{"formula": "bare (111) face of copper", "case": "RuO4 adsorbed on a full inhibitor layer of acetic acid (bound by AcOH → C2H3O2* + ½ H2; 6.7 per nm²), less one molecule per cell,, 1.48 nm² cell", "xc": "transition-state theory on optB88-vdW//r2SCAN+rVV10", "remark": "not checked against measurements; the inhibitors move aside, over an unknown barrier; with estimated vibrations", "kB T² d ln k_des/dT for molecular desorption at 250 °C [eV]": 1.74, "log10 of the rate coefficient for molecular desorption in s⁻¹ at 150 °C": -3.7, "log10 of the rate coefficient for molecular desorption in s⁻¹ at 250 °C": 0.3, "log10 of the rate coefficient for molecular desorption in s⁻¹ at 350 °C": 2.9}
{"formula": "bare W(110)", "case": "Mo(CO)6 adsorbed on a full inhibitor layer of octylphosphonic acid (bound by OctPO3H2 → PC8H18O3* + ½ H2; 5.4 per nm²), less one molecule per cell,, 1.48 nm² cell", "xc": "transition-state theory on optB88-vdW//r2SCAN+rVV10", "remark": "not checked against measurements; the reference layer relaxed to a lower form; with estimated vibrations", "kB T² d ln k_des/dT for molecular desorption at 250 °C [eV]": 0.60, "log10 of the rate coefficient for molecular desorption in s⁻¹ at 150 °C": 9.3, "log10 of the rate coefficient for molecular desorption in s⁻¹ at 250 °C": 10.7, "log10 of the rate coefficient for molecular desorption in s⁻¹ at 350 °C": 11.6}
{"formula": "H-passivated Ge(100)-2×1 with each dimer atom bonded to one H", "case": "SiH4 adsorbed, 1.28 nm² cell", "xc": "transition-state theory on HSE06-D3(BJ)//r2SCAN+rVV10", "remark": "not checked against measurements", "kB T² d ln k_des/dT for molecular desorption at 250 °C [eV]": 0.21, "log10 of the rate coefficient for molecular desorption in s⁻¹ at 150 °C": 11.3, "log10 of the rate coefficient for molecular desorption in s⁻¹ at 250 °C": 11.8, "log10 of the rate coefficient for molecular desorption in s⁻¹ at 350 °C": 12.1, "log10 of the rate coefficient for molecular desorption in s⁻¹ at 450 °C": 12.3}
{"formula": "bare (110) face of molybdenum", "case": "tetrakis(dimethylamido)hafnium adsorbed on a full inhibitor layer of 3-hexyne (bound by hexyne → C6H9* + ½ H2; 3.3 per nm²), less one molecule per cell,, 1.54 nm² cell", "xc": "transition-state theory on r2SCAN+rVV10", "remark": "not checked against measurements; with estimated vibrations", "kB T² d ln k_des/dT for molecular desorption at 250 °C [eV]": 0.77, "log10 of the pre-exponential factor for molecular desorption in s⁻¹ at 250 °C": 19.1, "log10 of the rate coefficient for molecular desorption in s⁻¹ at 150 °C": 9.9, "log10 of the rate coefficient for molecular desorption in s⁻¹ at 250 °C": 11.7, "log10 of the rate coefficient for molecular desorption in s⁻¹ at 350 °C": 12.9}